Calculated properties

| crystal | space group | system | theory | mean outward shift of the defect site's first shell of neighbours [Å] | largest shift of a host atom [Å] |
|---|---|---|---|---|---|
| rhombohedral InAlPAs | R3m | neutral As vacancy (V_As), supercell of 28 atoms | PBE | -0.244 | 0.522 |
| hexagonal Zn2Mn3O8 | P63mc | neutral O vacancy (V_O) (next to 2 Mn and 1 Zn), supercell of 26 atoms | PBEsol | 0.162 | 0.253 |
| L10 PtPd | P4/mmm | neutral Pd vacancy (V_Pd), 32-atom simulation cell, -0.5% equibiaxial strain parallel to (001) | PBEsol | -0.056 | 0.082 |
| rhombohedral TiVAl2O6 | R-3 | neutral O vacancy (Vac_O), supercell of 40 atoms | PBEsol | -0.057 | 0.183 |
| B82-Zr2Al | P63/mmc | neutral Zr vacancy (V_Zr) (11-fold site), supercell of 36 atoms | PBEsol | -0.078 | 0.117 |
| monoclinic SnGe3Te4 | Cm | neutral Te vacancy (V_Te) (site 3 of 4), supercell of 32 atoms | PBEsol | -0.731 | 3.324 |
| trigonal WTiSe2Te2 | P3m1 | neutral Ti vacancy (V_Ti), supercell of 24 atoms | rev-vdW-DF2 | 0.049 | 0.143 |
| orthorhombic In2GaAlP4 | Pmm2 | neutral Al vacancy (V_Al), supercell of 32 atoms | PBE | -0.061 | 0.095 |
| hexagonal CrSi2 | - | neutral Si antisite on the Cr site (Si_Cr), supercell of 27 atoms | PBEsol | 0.027 | 0.200 |
| Al6PAs2Sb3 | P3m1 | neutral Sb-on-Al antisite (site 4 of 6), 48-atom cell | PBEsol | 0.219 | 0.252 |
| trigonal Cd4Mg2S3Se3 | P-3m1 | neutral Mg vacancy (V_Mg), supercell of 36 atoms | PBE | 0.160 | 0.233 |
| θ-TaN | P-6m2 | neutral Ta vacancy, 36-atom cell | PBE | 0.102 | 0.154 |
| CuAu-type InGaP2 | - | neutral P antisite on the In site (P_In), supercell of 32 atoms | PBEsol | -0.111 | 0.130 |
| cubic Al3InP4 | P-43m | neutral In antisite on the P site (In_P), supercell of 32 atoms | PBEsol | 0.202 | 0.242 |
| MgCaO2 | R-3m | neutral O vacancy, 28-atom cell | PBEsol | 0.035 | 0.036 |
| rhombohedral CuCrS2 | R3m | neutral S antisite on the Cu site (S_Cu), supercell of 28 atoms | PBEsol | 0.151 | 1.014 |